First-principles data

| Compound | Space group | Case | Theory | Remark | Result | measured |
|---|---|---|---|---|---|---|
| triclinic Hf₂NbV₅S₁₂ | #1 | (001) in-plane biaxial strain of +3.6%, no out-of-plane cell relaxation | r²SCAN | - | E_strained − E_unstrained 20.32 meV per atom; half-trace of the in-plane stress tensor (compression negative) 4.027 GPa | - |
| NaGaSTe | Cc | - | r²SCAN | without LO-TO splitting | highest Γ-point phonon frequency 358 cm^-1 | - |
| tetragonal MnOsAl | #129 | - | HSE12 | - | DOS near EF (about ±0.2 eV) 0.385 states/eV per atom | - |
| rhombohedral Cu₆TeSe₆ | #166 | - | PBEsol | - | computed E_gap 0.00 eV | - |
| orthorhombic Sc₄AsSb₃ | #65 | - | r²SCAN | - | cell volume per atom 24.2 Å^3/atom | - |
| cubic Ag₃BiSe₄ | #215 | - | AM05 | - | cell volume per atom 28.5 Å^3/atom | - |
| monoclinic AlB₃P₄ | #8 | under biaxial strain of -0.8% in the (010) plane | r²SCAN | - | d_max from P to its first coordination shell 2.284 Å; strain component in the direction normal to (010) 0.273 % | - |
| tetragonal YAgNiGe₂ | #119 | - | PBEsol | - | bulk resistivity × MFP, basal plane 16.67 10⁻¹⁶ Ω m²; ρλ figure of merit for c-axis transport 9.149 10⁻¹⁶ Ω m²; VRH Poisson's ratio 0.319; polycrystalline longitudinal elastic wave velocity vl 4.816 km s⁻¹; aggregate shear-wave velocity VS 2.481 km s⁻¹; Debye temperature ΘD from the average sound velocity 319.8 K | - |
| hexagonal ZrS₂ | #186 | - | HSEsol | - | computed E_gap 1.71 eV | ZrS2 (P-3m1): band gap 1.82 eV |
| rhombohedral PbB₂ZrO₆ | #148 | - | r²SCAN | - | directionally averaged hole effective mass (harmonic mean) 2.123 m_e | - |
| rhombohedral Ba₃Sc₄O₉ | #148 | (112̄0) in-plane biaxial strain of +4.5%, no out-of-plane cell relaxation | HSE06 | - | computed E_gap 4.74 eV | - |
| YIrInGa4 | P4/mmm | - | PBEsol | without LO-TO splitting | highest Γ-point phonon frequency 228 cm^-1 | - |
| YKSe2 | P-3m1 | on the lattice of YAgSe2 | HSE06 | - | computed smallest direct gap 3.300 eV | - |
| ZnS | P63mc | +0.5% uniaxial strain along [1-100] | PET-OMAD-S (machine-learned potential) | - | E_strained − E_unstrained 0.141 meV per atom; uniaxial normal stress (compression negative) 0.475 GPa | - |
| orthorhombic GeHf₃C₃Sn | #25 | - | r2SCAN+rVV10 | - | DOS near EF (about ±0.2 eV) 0.417 states/eV per atom | - |
| monoclinic ZrTiTa₄Mo₆ | #12 | - | r²SCAN | - | cell volume per atom 16.8 Å^3/atom | - |